DFT results

Task: estimate the r²SCAN result for AgAlSi2As4 (No. 82).
Answer: elastic shear modulus 40 GPa and E 103 GPa

In the lab, As2O3 (P21/c) shows a band gap of 4.0 eV (monoclinic).
Task: estimate the HSE06 result for claudetite (arsenious oxide) (No. 14).
Answer: computed direct band gap 5.27 eV

Q: What does r²SCAN give for the Li2PbO2 (001) surface (No. 139) (remark: perhaps lowered by a distortion)?
A: The γ_surf is 2.5 J/m^2.

Q: What does r2SCAN+U give for HgMoO4 (C2/c)?
A: The formation energy from the elements is -1.5 eV per atom.

Q: What does r²SCAN give for Ca2Zr10Sb2N5 (I-4m2)?
A: The cell volume per atom is 19 Å3/atom.

Q: What does r²SCAN give for Co2GaSnGe (No. 156)?
A: The cell volume per atom is 15 Å3/atom.

Task: estimate the r²SCAN result for PdHf7O16 (P1).
Answer: bulk modulus K 178 GPa

Task: estimate the LDA result for TaMo7Ge4Si12 (No. 123) (compare: mixture).
Answer: V_LDA 13.54 Å3/atom and LDA formation energy -0.493 eV per atom

Task: estimate the r²SCAN result for ordered YGe0.125Si0.875 (No. 5).
Answer: calculated density 4.66 g/cm3, decomposition energy (negative if stable) 2 meV/atom, cohesive energy 5.25 eV per atom and N(E_F) 0.45 per eV per atom

Q: What does r²SCAN give for NdHgAsO (P4/nmm)?
A: The elastic shear modulus is 27 GPa and the E is 73 GPa.

When La2O3 (P-3m1) is measured, the density is 6.51 g/cm³ (hexagonal, X-ray). When La2O3 (C-form, Ia-3) is measured, the optical gap is 5.6 eV (film, onset of strong absorption, UV absorption edge).
Task: estimate the HSE06 result for A-lanthanum sesquioxide.
Answer: computed direct band gap 5.40 eV, calculated density 6.62 g/cm3 and decomposition energy (negative if stable) 19 meV/atom

Task: estimate the a learned potential, on slabs that it relaxed and DFT didn't result for CsGaTe2 (No. 140).
Answer: Wulff-averaged surface energy from slabs optimized by a machine learning interatomic potential without DFT relaxation 0.27 J/m^2, area fraction of the dominant facet family in the Wulff shape (MLIP-relaxed slabs, no DFT relaxation) 42 %, equilibrium crystal shape (ECS) flatness (slabs relaxed by ML potential, not DFT) 1, Wulff shape elongation (MLIP-relaxed slabs, no DFT relaxation) 1.29 and Wulff shape sphericity (MLIP-relaxed slabs, no DFT relaxation) 0.95

Task: estimate the r²SCAN result for Hf2PdPtAlSb (No. 160).
Answer: formation energy from the elements -1.0 eV per atom

Task: estimate the r²SCAN result for V2Mo2O11 (No. 9).
Answer: magnetization M 0.0 μB per atom

Q: What does G0W0 with spin-orbit coupling give for CaYAlO4 (calcium yttrium aluminate) (No. 39)?
A: The computed bandgap is 6.5 eV.

Q: What does r²SCAN give for PtAg3 (No. 194)?
A: The bulk modulus K is 135 GPa.

Q: What does r²SCAN give for Pd8CuAg5Hg2 (P4/mmm)?
A: The calculated density is 11.96 g/cm3, the decomposition energy (negative if stable) is 18 meV/atom, the cohesive energy is 3.37 eV per atom and the N(E_F) is 0.21 per eV per atom.

Task: estimate the r²SCAN result for the (100) surface of LiScZr15O31 (P1).
Answer: γ_surf 1.1 J/m^2

Task: estimate the HSE06 result for Y3SbO6 (Ibca).
Answer: magnetization M 0.0 μB per atom

Q: What does r2SCAN+rVV10 give for the CuGaTeSe (11-1) surface (No. 9)?
A: The γ_surf is 0.6 J/m^2.

Task: estimate the r²SCAN result for the (11-23) surface of W2Mo2C3O2 (R-3m).
Answer: γ_surf 3.4 J/m^2

Q: What does r²SCAN give for a neutral carbon vacancy in Hf10Ta6C15 (No. 229)?
A: The formation energy of a vacancy of the most electronegative species is 1.61 eV and the net magnetic moment of the vacancy supercell relative to the pristine supercell is 0.00 Bohr magnetons.

Q: What does r²SCAN give for SrY3Zn2Si2Sb2 (R-3m)?
A: The calculated density is 5.26 g/cm3, the decomposition energy (negative if stable) is 60 meV/atom, the cohesive energy is 4.05 eV per atom and the N(E_F) is 0.37 per eV per atom.

Task: estimate the HSE06 result for ScAl7O12 (No. 7).
Answer: computed bandgap 7.2 eV

Q: What does HSE06 give for Nb2S (No. 194)?
A: The computed bandgap is 0.0 eV.

Q: What does r²SCAN give for LiBiW2O8 (No. 13)?
A: The magnetization M is 0.0 μB per atom.

Q: What does HSE06 give for CdBeTe2 (I-42d)?
A: The computed direct band gap is 2.73 eV and the computed energy gap including spin-orbit interaction is 2.44 eV.

Task: estimate the r²SCAN result for the (101) surface of LiCuAl (Imma).
Answer: γ_surf 1.2 J/m^2

Task: estimate the r²SCAN result for Rh3Al2S (No. 139).
Answer: calculated density 7.15 g/cm3, decomposition energy (negative if stable) 160 meV/atom, cohesive energy 5.22 eV per atom and N(E_F) 0.25 per eV per atom

Task: estimate the r2SCAN+rVV10 result for the SrYGaGeO6 (012) surface (No. 7).
Answer: γ_surf 1.5 J/m^2

Q: What does r²SCAN give for CuTiTeO6 (No. 5)?
A: The bulk modulus K is 118 GPa.

Task: estimate the r²SCAN result for Ti37S40 (No. 187).
Answer: formation energy from the elements -1.6 eV per atom